1. Hg1 Se2 Te4 Zn5 (P3m1, No. 156): LDA volume 26.5 Å³/atom
2. Au2 Sc1 (I4/mmm, No. 139): PBEsol volume 17.8 Å³/atom
3. Ba2InTaO6 (P4/mmm), -1.5% biaxial strain in the (110) plane: PBEsol volume 14.0 Å³/atom
4. Bi1 Ni1 O3 (R3c, No. 161), biaxial ε∥ = -0.8%, (0001) plane: MACE-MPA-0 (machine-learned potential) (remark: doubtful: it relaxed to a cell whose proportions differ from the given one's by over 8%) volume 12.6 Å³/atom